Calculations on a periodic (001) heterostructure of alternating SrTiO3 and BaTiO3 perovskite layers (1 and 1 cation planes in turn, stress-free, space group Cm, pseudocubic axes a ≤ b) with PBEsol on r²SCAN+rVV10 geometries (remark: not checked against measurements) yield an average strontium Born charge along a of 2.56 e, a mean Born charge of strontium in the b direction of 2.56 e, an avg. Sr Born effective charge (BEC, cc component) of 2.60 e, an average barium Born charge along a of 2.80 e, a mean Born charge of barium in the b direction of 2.80 e and an avg. Ba Born effective charge (BEC, cc component) of 2.75 e. Calculations on Ruddlesden-Popper Sr2TiO4 with 1 La_Sr + 1 Na_Sr in a supercell of 4 formula units (lowest arrangement found, stress-free, space group Cm, the ideal Ruddlesden-Popper cell's axes a ≤ b) with PBEsol on r²SCAN+rVV10 geometries (remark: not checked against measurements) yield an average strontium Born charge along a of 2.37 e, a mean Born charge of strontium in the b direction of 2.37 e, an avg. Sr Born effective charge (BEC, cc component) of 2.73 e, an average titanium Born charge along a of 6.86 e, a mean Born charge of titanium in the b direction of 6.85 e and an avg. Ti Born effective charge (BEC, cc component) of 4.91 e. Calculations on the Ruddlesden–Popper (RP) compound Sr2TiO4 ((001) film clamped to the lattice of SrRuO3, space group I4/mmm, the ideal Ruddlesden-Popper cell's axes a ≤ b) with PBEsol on r²SCAN+rVV10 geometries (remark: not checked against measurements) yield an average strontium Born charge along a of 2.37 e, a mean Born charge of strontium in the b direction of 2.37 e, an avg. Sr Born effective charge (BEC, cc component) of 2.72 e, an average titanium Born charge along a of 6.92 e, a mean Born charge of titanium in the b direction of 6.92 e and an avg. Ti Born effective charge (BEC, cc component) of 5.23 e. With PBEsol on r²SCAN+rVV10 geometries, we obtain for the Ruddlesden–Popper (RP) compound Sr5Ti4O13 ((001) film clamped to the lattice of SrVO3, space group Ccce, the ideal Ruddlesden-Popper cell's axes a ≤ b) (remark: not checked against measurements) an average strontium Born charge along a of 2.47 e, a mean Born charge of strontium in the b direction of 2.47 e, an avg. Sr Born effective charge (BEC, cc component) of 2.66 e, an average titanium Born charge along a of 7.33 e, a mean Born charge of titanium in the b direction of 7.33 e and an avg. Ti Born effective charge (BEC, cc component) of 6.12 e. With PBEsol on r²SCAN+rVV10 geometries, we obtain for SrTiO3 (perovskite) (film orientation: (001), biaxial strain: -0.5%, SG: I4cm, axes: pseudocubic, a ≤ b) (remark: not checked against measurements) an average strontium Born charge along a of 2.53 e, a mean Born charge of strontium in the b direction of 2.53 e, an avg. Sr Born effective charge (BEC, cc component) of 2.58 e, an average titanium Born charge along a of 7.27 e, a mean Born charge of titanium in the b direction of 7.27 e and an avg. Ti Born effective charge (BEC, cc component) of 6.97 e. With PBEsol on r²SCAN+rVV10 geometries, we obtain for Ca-alloyed SrTiO3 perovskite with 4 Ca on the Sr sublattice per 8 formula units ((111) layer, ε_biaxial = 0%, one quasi-random configuration, SG P1, pseudocubic setting with a ≤ b ≤ c) (remark: not checked against measurements) an average strontium Born charge along a of 2.48 e, a mean Born charge of strontium in the b direction of 2.54 e, an avg. Sr Born effective charge (BEC, cc component) of 2.65 e, an average calcium Born charge along a of 2.58 e, a mean Born charge of calcium in the b direction of 2.53 e and an avg. Ca Born effective charge (BEC, cc component) of 2.47 e. Calculations on perovskite SrHfO3 with 1 Y and 1 Ta both substituting for Hf per 8 formula units (lowest-energy configuration found, zero stress, space group P-1, pseudocubic axes with a ≤ b ≤ c) with PBEsol on r²SCAN+rVV10 geometries (remark: not checked against measurements) yield an average strontium Born charge along a of 2.46 e, a mean Born charge of strontium in the b direction of 2.50 e, an avg. Sr Born effective charge (BEC, cc component) of 2.57 e, an average hafnium Born charge along a of 5.73 e, a mean Born charge of hafnium in the b direction of 5.72 e and an avg. Hf Born effective charge (BEC, cc component) of 5.69 e. With PBEsol on r²SCAN+rVV10 geometries, we obtain for perovskite SrTiO3 with 1 Mg and 1 W both substituting for Ti per 4 formula units (lowest-energy configuration found, zero stress, space group P-1, pseudocubic axes with a ≤ b ≤ c) (remark: not checked against measurements; its symmetry isn't settled) an average strontium Born charge along a of 2.54 e, a mean Born charge of strontium in the b direction of 2.54 e, an avg. Sr Born effective charge (BEC, cc component) of 2.61 e, an average titanium Born charge along a of 7.03 e, a mean Born charge of titanium in the b direction of 7.03 e and an avg. Ti Born effective charge (BEC, cc component) of 5.83 e. Calculations on Ruddlesden-Popper Sr3Ti2O7 with 2 Al for Ti and 1 O vacancy in 2 formula units (lowest arrangement found, stress-free, space group Cmmm, the ideal Ruddlesden-Popper cell's axes a ≤ b) with PBEsol on r²SCAN+rVV10 geometries (remark: not checked against measurements) yield an average strontium Born charge along a of 2.36 e, a mean Born charge of strontium in the b direction of 2.36 e, an avg. Sr Born effective charge (BEC, cc component) of 2.72 e, an average titanium Born charge along a of 5.33 e, a mean Born charge of titanium in the b direction of 5.33 e and an avg. Ti Born effective charge (BEC, cc component) of 5.98 e. With PBEsol on r²SCAN+rVV10 geometries, we obtain for perovskite SrTiO3 with 1 Nb for Ti and 1 N for O in 8 formula units (lowest arrangement found, stress-free, space group P1, pseudocubic axes a ≤ b ≤ c) (remark: not checked against measurements) an average strontium Born charge along a of 2.53 e, a mean Born charge of strontium in the b direction of 2.53 e, an avg. Sr Born effective charge (BEC, cc component) of 2.58 e, an average titanium Born charge along a of 7.01 e, a mean Born charge of titanium in the b direction of 7.08 e and an avg. Ti Born effective charge (BEC, cc component) of 6.65 e. Calculations on perovskite-type SrTiO3 in which lanthanum replaces 1 of the strontium atoms and nitrogen replaces 1 of the oxygen atoms in 4 formula units (zero-stress geometry in P1, lowest-energy atomic arrangement found, axes chosen so that apc ≤ bpc ≤ cpc) with PBEsol on r²SCAN+rVV10 geometries (remark: not checked against measurements) yield an average strontium Born charge along a of 2.53 e, a mean Born charge of strontium in the b direction of 2.56 e, an avg. Sr Born effective charge (BEC, cc component) of 2.57 e, an average lanthanum Born charge along a of 4.26 e, a mean Born charge of lanthanum in the b direction of 4.15 e and an avg. La Born effective charge (BEC, cc component) of 4.16 e. With PBEsol on r²SCAN+rVV10 geometries, we obtain for Hf-alloyed SrTiO3 perovskite with 1 Hf on the Ti sublattice per 4 formula units ((001) thin film with in-plane lattice fixed to that of SrMoO3, P1 symmetry, pseudocubic notation with a ≤ b) (remark: not checked against measurements; for one orientation of the dopants) an average strontium Born charge along a of 2.53 e, a mean Born charge of strontium in the b direction of 2.53 e, an avg. Sr Born effective charge (BEC, cc component) of 2.57 e, an average hafnium Born charge along a of 6.37 e, a mean Born charge of hafnium in the b direction of 6.39 e and an avg. Hf Born effective charge (BEC, cc component) of 6.47 e. Calculations on perovskite SrTiO3 with 1 W substituting for Ti and 1 Sr vacancy per 4 formula units (zero-stress geometry in P1, lowest-energy atomic arrangement found, axes chosen so that apc ≤ bpc ≤ cpc) with PBEsol on r²SCAN+rVV10 geometries (remark: not checked against measurements) yield an average strontium Born charge along a of 2.47 e, a mean Born charge of strontium in the b direction of 2.52 e, an avg. Sr Born effective charge (BEC, cc component) of 2.64 e, an average titanium Born charge along a of 7.26 e, a mean Born charge of titanium in the b direction of 7.16 e and an avg. Ti Born effective charge (BEC, cc component) of 6.68 e. With PBEsol on r²SCAN+rVV10 geometries, we obtain for Ruddlesden-Popper Sr4Hf3O10 (stress-free, space group P21/c, the ideal Ruddlesden-Popper cell's axes a ≤ b) (remark: not checked against measurements; the Ruddlesden-Popper cell can't hold tilts that may lower it) an average strontium Born charge along a of 2.44 e, a mean Born charge of strontium in the b direction of 2.44 e, an avg. Sr Born effective charge (BEC, cc component) of 2.59 e, an average hafnium Born charge along a of 5.67 e, a mean Born charge of hafnium in the b direction of 5.67 e and an avg. Hf Born effective charge (BEC, cc component) of 5.37 e. Calculations on perovskite SrTiO3 with 1 Sc and 1 Nb both substituting for Ti per 8 formula units (zero-stress geometry in P1, lowest-energy atomic arrangement found, axes chosen so that apc ≤ bpc ≤ cpc) with PBEsol on r²SCAN+rVV10 geometries (remark: not checked against measurements; functionals give different space groups) yield an average strontium Born charge along a of 2.53 e, a mean Born charge of strontium in the b direction of 2.55 e, an avg. Sr Born effective charge (BEC, cc component) of 2.55 e, an average titanium Born charge along a of 6.56 e, a mean Born charge of titanium in the b direction of 6.81 e and an avg. Ti Born effective charge (BEC, cc component) of 6.79 e. Calculations on SrTiO3 (perovskite) ((001) film clamped to the lattice of SrIrO3, space group Ima2, pseudocubic axes a ≤ b) with PBEsol on r²SCAN+rVV10 geometries (remark: not checked against measurements) yield an average strontium Born charge along a of 2.57 e, a mean Born charge of strontium in the b direction of 2.57 e, an avg. Sr Born effective charge (BEC, cc component) of 2.52 e, an average titanium Born charge along a of 6.67 e, a mean Born charge of titanium in the b direction of 6.67 e and an avg. Ti Born effective charge (BEC, cc component) of 7.20 e. With PBEsol on r²SCAN+rVV10 geometries, we obtain for Zr-alloyed SrTiO3 perovskite with 1 Zr on the Ti sublattice per 4 formula units ((001)-oriented film under -1% biaxial strain, space group P1, pseudocubic setting with a ≤ b) (remark: not checked against measurements; for one orientation of the dopants) an average strontium Born charge along a of 2.49 e, a mean Born charge of strontium in the b direction of 2.49 e, an avg. Sr Born effective charge (BEC, cc component) of 2.64 e, an average zirconium Born charge along a of 6.49 e, a mean Born charge of zirconium in the b direction of 6.50 e and an avg. Zr Born effective charge (BEC, cc component) of 6.51 e. With PBEsol on r²SCAN+rVV10 geometries, we obtain for the Ruddlesden–Popper (RP) compound Sr5Ti4O13 ((001) film at +3% biaxial strain, space group Cmc21, the ideal Ruddlesden-Popper cell's axes a ≤ b) (remark: not checked against measurements) an average strontium Born charge along a of 2.51 e, a mean Born charge of strontium in the b direction of 2.51 e, an avg. Sr Born effective charge (BEC, cc component) of 2.62 e, an average titanium Born charge along a of 5.93 e, a mean Born charge of titanium in the b direction of 5.93 e and an avg. Ti Born effective charge (BEC, cc component) of 6.29 e. With PBEsol on r²SCAN+rVV10 geometries, we obtain for perovskite SrTiO3 with 1 Ga for Ti and 1 Nb for Ti in 4 formula units (lowest arrangement found, stress-free, space group P4, pseudocubic axes a ≤ b ≤ c) (remark: not checked against measurements) an average strontium Born charge along a of 2.53 e, a mean Born charge of strontium in the b direction of 2.53 e, an avg. Sr Born effective charge (BEC, cc component) of 2.64 e, an average niobium Born charge along a of 8.27 e, a mean Born charge of niobium in the b direction of 8.27 e and an avg. Nb Born effective charge (BEC, cc component) of 6.50 e. Calculations on a periodic (111) heterostructure of alternating SrTiO3 and SrSnO3 perovskite layers (alternating 1 and 1 cation layers, zero stress, space group P21/c, pseudocubic axes with a ≤ b ≤ c) with PBEsol on r²SCAN+rVV10 geometries (remark: not checked against measurements) yield an average strontium Born charge along a of 2.51 e, a mean Born charge of strontium in the b direction of 2.56 e, an avg. Sr Born effective charge (BEC, cc component) of 2.56 e, an average tin Born charge along a of 5.06 e, a mean Born charge of tin in the b direction of 5.07 e and an avg. Sn Born effective charge (BEC, cc component) of 5.07 e. Calculations on perovskite-type SrTiO3 in which lanthanum replaces 3 of the strontium atoms and aluminum replaces 3 of the titanium atoms in 8 formula units (space group P1, single quasi-random configuration, relaxed stress-free cell, referred to pseudocubic axes a ≤ b ≤ c) with PBEsol on r²SCAN+rVV10 geometries (remark: not checked against measurements) yield an average strontium Born charge along a of 2.59 e, a mean Born charge of strontium in the b direction of 2.54 e, an avg. Sr Born effective charge (BEC, cc component) of 2.78 e, an average lanthanum Born charge along a of 4.20 e, a mean Born charge of lanthanum in the b direction of 4.32 e and an avg. La Born effective charge (BEC, cc component) of 4.15 e. With PBEsol on r²SCAN+rVV10 geometries, we obtain for perovskite SrTiO3 with 1 In for Ti and 1 Ta for Ti in 8 formula units (lowest arrangement found, stress-free, space group P1, pseudocubic axes a ≤ b ≤ c) (remark: not checked against measurements; functionals give different space groups) an average strontium Born charge along a of 2.56 e, a mean Born charge of strontium in the b direction of 2.56 e, an avg. Sr Born effective charge (BEC, cc component) of 2.53 e, an average titanium Born charge along a of 6.64 e, a mean Born charge of titanium in the b direction of 6.61 e and an avg. Ti Born effective charge (BEC, cc component) of 6.35 e. With PBEsol on r²SCAN+rVV10 geometries, we obtain for a (111) superlattice of perovskite SrTiO3 and LaScO3 (2 and 2 cation planes in turn, stress-free, space group P1, pseudocubic axes a ≤ b ≤ c) (remark: not checked against measurements) an average strontium Born charge along a of 2.50 e, a mean Born charge of strontium in the b direction of 2.56 e, an avg. Sr Born effective charge (BEC, cc component) of 2.60 e, an average lanthanum Born charge along a of 4.07 e, a mean Born charge of lanthanum in the b direction of 4.30 e and an avg. La Born effective charge (BEC, cc component) of 4.24 e. Calculations on Zr-alloyed SrTiO3 perovskite with 1 Zr on the Ti sublattice per 4 formula units ((001) thin film with in-plane lattice fixed to that of LaNiO3, P4 symmetry, pseudocubic notation with a ≤ b) with PBEsol on r²SCAN+rVV10 geometries (remark: not checked against measurements; for one orientation of the dopants) yield an average strontium Born charge along a of 2.46 e, a mean Born charge of strontium in the b direction of 2.46 e, an avg. Sr Born effective charge (BEC, cc component) of 2.69 e, an average zirconium Born charge along a of 6.52 e, a mean Born charge of zirconium in the b direction of 6.52 e and an avg. Zr Born effective charge (BEC, cc component) of 6.01 e. Calculations on a (110) superlattice of rock-salt SrO and BaO (3 and 1 cation planes in turn, stress-free, space group Pmmm, pseudocubic axes a ≤ b) with PBEsol on r²SCAN+rVV10 geometries (remark: not checked against measurements) yield an average strontium Born charge along a of 2.47 e, a mean Born charge of strontium in the b direction of 2.47 e, an avg. Sr Born effective charge (BEC, cc component) of 2.44 e, an average barium Born charge along a of 2.69 e, a mean Born charge of barium in the b direction of 2.69 e and an avg. Ba Born effective charge (BEC, cc component) of 2.86 e. Calculations on perovskite-type SrTiO3 in which tantalum replaces 1 of the titanium atoms and nitrogen replaces 1 of the oxygen atoms in 8 formula units (zero-stress geometry in P1, lowest-energy atomic arrangement found, axes chosen so that apc ≤ bpc ≤ cpc) with PBEsol on r²SCAN+rVV10 geometries (remark: not checked against measurements) yield an average strontium Born charge along a of 2.53 e, a mean Born charge of strontium in the b direction of 2.53 e, an avg. Sr Born effective charge (BEC, cc component) of 2.56 e, an average titanium Born charge along a of 7.06 e, a mean Born charge of titanium in the b direction of 7.03 e and an avg. Ti Born effective charge (BEC, cc component) of 6.90 e. Calculations on Ce-alloyed SrTiO3 perovskite with 1 Ce on the Ti sublattice per 4 formula units (stress-free, space group P1, pseudocubic axes a ≤ b ≤ c) with PBEsol on r²SCAN+rVV10 geometries (remark: not checked against measurements) yield an average strontium Born charge along a of 2.50 e, a mean Born charge of strontium in the b direction of 2.50 e, an avg. Sr Born effective charge (BEC, cc component) of 2.60 e, an average cerium Born charge along a of 5.83 e, a mean Born charge of cerium in the b direction of 5.83 e and an avg. Ce Born effective charge (BEC, cc component) of 5.70 e. Calculations on perovskite SrTiO3 with 4 Ca for Sr in 8 formula units (one quasi-random cell, (001) film clamped to the lattice of LaNiO3, space group Pm, pseudocubic axes a ≤ b) with PBEsol on r²SCAN+rVV10 geometries (remark: not checked against measurements; for one orientation of the dopants) yield an average strontium Born charge along a of 2.52 e, a mean Born charge of strontium in the b direction of 2.48 e, an avg. Sr Born effective charge (BEC, cc component) of 2.60 e, an average calcium Born charge along a of 2.49 e, a mean Born charge of calcium in the b direction of 2.60 e and an avg. Ca Born effective charge (BEC, cc component) of 2.49 e. Calculations on SrSnO3 (perovskite) ((111) film at 0% biaxial strain, space group Pnma, pseudocubic axes a ≤ b ≤ c) with PBEsol on r²SCAN+rVV10 geometries (remark: not checked against measurements) yield an average strontium Born charge along a of 2.50 e, a mean Born charge of strontium in the b direction of 2.54 e, an avg. Sr Born effective charge (BEC, cc component) of 2.54 e, an average tin Born charge along a of 4.29 e, a mean Born charge of tin in the b direction of 4.28 e and an avg. Sn Born effective charge (BEC, cc component) of 4.28 e. With PBEsol on r²SCAN+rVV10 geometries, we obtain for Sn-alloyed SrTiO3 perovskite with 3 Sn on the Ti sublattice per 8 formula units (space group P1, single quasi-random configuration, relaxed stress-free cell, referred to pseudocubic axes a ≤ b ≤ c) (remark: not checked against measurements) an average strontium Born charge along a of 2.51 e, a mean Born charge of strontium in the b direction of 2.51 e, an avg. Sr Born effective charge (BEC, cc component) of 2.60 e, an average tin Born charge along a of 4.52 e, a mean Born charge of tin in the b direction of 4.52 e and an avg. Sn Born effective charge (BEC, cc component) of 5.16 e. Calculations on perovskite SrTiO3 with 2 Al substituting for Ti and 1 O vacancy per 8 formula units (lowest arrangement found, stress-free, space group Amm2, pseudocubic axes a ≤ b ≤ c) with PBEsol on r²SCAN+rVV10 geometries (remark: not checked against measurements; its symmetry isn't settled) yield an average strontium Born charge along a of 2.48 e, a mean Born charge of strontium in the b direction of 2.48 e, an avg. Sr Born effective charge (BEC, cc component) of 2.62 e, an average titanium Born charge along a of 6.68 e, a mean Born charge of titanium in the b direction of 6.68 e and an avg. Ti Born effective charge (BEC, cc component) of 7.19 e.